Calculated properties

formula  symmetry  system  theory  remark  isotropic ²⁹Si hyperfine coupling a [MHz]  axial ²⁹Si hyperfine coupling b (A∥ = a + 2b) [MHz]
diamond cubic Si  #227  complex formed by a vacancy and fluorine at an interstitial site (V(Si)–Fᵢ), charge 0, spin 1/2, about Cs symmetry, nucleus: Si with 3 Si at 2.32 to 2.33 Å, with the most spin  hybrid DFT (HSE06)  the isotropic part lacks core polarization  -281  -62.4